Calculations on tetragonal ZrAuLi (space group I4mm, no. 107) with HSE06 (remark: doubtful: it includes the strain energy of another functional's geometry) yield an E_form of -0.26 eV atom⁻¹.

Calculations on MoTeS4 (space group P2/m) with r²SCAN+rVV10 yield an E_form of -0.36 eV atom⁻¹.

Calculations on LaYCu2Ga2 (space group P-3m1) with r2SCAN yield an E_form of -0.54 eV atom⁻¹.

With optB86b-vdW, we obtain for Cr3Si-type Nb3Si an E_form of -0.35 eV atom⁻¹.

With HSE06, we obtain for monoclinic Na4H4TeSSe2 (space group Cm, no. 8) an E_form of -0.62 eV atom⁻¹.

Calculations on orthorhombic MgPtPdSn (space group Pmmm, no. 47) with mBEEF yield an E_form of -0.74 eV atom⁻¹.

Calculations on Ti4N3 (space group I4/mmm) with HSE06 (remark: doubtful: it includes the strain energy of another functional's geometry) yield an E_form of -1.65 eV atom⁻¹.

Calculations on orthorhombic mercury(II) metavanadate (HgV2O6) (space group Amm2, no. 38) with SOGGA yield an E_form of -1.80 eV atom⁻¹.